DFT results

formula & symmetry & system & method & remark & defect formation energy [eV] \\
\hline
W2MoReS8 & Imm2 & neutral Mo-on-W antisite, 24-atom cell, from the pure elements & PET-OMat-S (machine-learned potential) & doubtful: it includes the strain energy of another functional's geometry & -0.21 \\
monoclinic HgZn5Se3Te3 & Cm, no. 8 & neutral vacant Zn site (site 4 of 5), 36-atom cell, chemical potentials of the pure elements & r2SCAN meta-GGA & - & 2.71 \\
cubic RuSn & Pm-3m, no. 221 & neutral vacant Sn site, 32-site supercell, μ_Sn at the Sn-rich limit & revTPSS & doubtful: it includes the strain energy of another functional's geometry & 2.43 \\
trigonal SnPtSe4 & P-3m1, no. 164 & neutral Sn-on-Se antisite (site 1 of 4), 48-atom cell, chemical potentials of the pure elements & SevenNet-0+D3(BJ) (machine-learned potential) & - & -0.58 \\
monoclinic In5Al2As4Sb3 & Cm, no. 8 & neutral vacant Al site (next to 3 As and 1 Sb), 28-atom cell, chemical potentials of the pure elements & MACE-MPA-0 (machine-learned potential) & - & 2.05 \\
rhombohedral LiYPo2 & R-3m, no. 166 & neutral vacant Y site, 28-atom cell, chemical potentials of the pure elements & HSE06 hybrid DFT & doubtful: it includes the strain energy of another functional's geometry & 6.11 \\
triclinic Ga8Te2Se3S3 & P1, no. 1 & neutral vacant Te site (site 2 of 2), 32-atom cell, chemical potentials of the pure elements & r²SCAN+D3(BJ) & - & 1.87 \\
monoclinic In2Ga2STe5 & Cm, no. 8 & neutral vacant In site (next to 1 S and 3 Te), 30-atom cell, chemical potentials of the pure elements & DFT (PBEsol) & - & 1.35 \\